With GGA-PBE, we obtain for tetragonal LaAlO3 (I4/mcm) (under uniaxial strain of -3% in the [001] direction) a computed energy band gap of 3.81 eV. When unstrained LaAlO3 (perovskite) is measured, the band gap is 5.6 eV (d-state bandgap). Calculations on Al8P3As5 (Cm) (Cm order with 50% unlike pairs) with HSE06@PBE yield a computed energy band gap of 2.09 eV. With r²SCAN, we obtain for tetragonal ScTaO4 (P-4m2) (keeping the YTaO4 lattice) a computed energy band gap of 3.00 eV. With GGA-PBEsol, we obtain for orthorhombic TiNb3Ru4 (Cmmm) (under uniaxial strain of +2% in the [100] direction) a computed energy band gap of 0.00 eV.